Computed values

According to r²SCAN molecular dynamics, the recoil ejection of Cl from the surface of molybdenum (110) (clean starting surface, added chlorine coverage 7.2 nm⁻²) (individual trajectory of chlorine recoiling perpendicularly outward from the very top of the slab, initial kinetic energy 4.51 eV, 3 Cl–Mo bonds to the surface, 0 K, 0.84 nm² cell) (remark: the fragment may still share charge with the slab where its flight was stopped) has a peak retarding force on the recoiling chlorine atom of 1.99 eV/Å, a Cl height change z − z<sub>0</sub> at the peak restoring force of 0.68 Å, a zenith angle of the direction of travel as the ejected Cl clears the surface of 7 degrees, a kinetic energy of Cl parallel to the surface at the moment of escape of 0.02 eV, a lattice kinetic energy as the departing Cl atom clears the slab of 0.15 eV and a maximum atomic displacement in the slab as the Cl atom clears the surface of 0.29 Å. According to r²SCAN molecular dynamics, the recoil ejection of Cl from the surface of initially bare cubic TaN(100), then modified (N replaced by 3 Cl: 5.2 per nm²) (individual trajectory of chlorine recoiling perpendicularly outward from the very top of the slab, initial kinetic energy 5.059 eV, 4 Cl–Ta bonds to the surface, 0 K, 0.77 nm² cell) (remark: the fragment may still share charge with the slab where its flight was stopped) has a peak retarding force on the recoiling chlorine atom of 1.87 eV/Å, a Cl height change z − z<sub>0</sub> at the peak restoring force of 0.87 Å, a zenith angle of the direction of travel as the ejected Cl clears the surface of 5 degrees, a kinetic energy of Cl parallel to the surface at the moment of escape of 0.01 eV, a lattice kinetic energy as the departing Cl atom clears the slab of 0.06 eV and a maximum atomic displacement in the slab as the Cl atom clears the surface of 0.07 Å.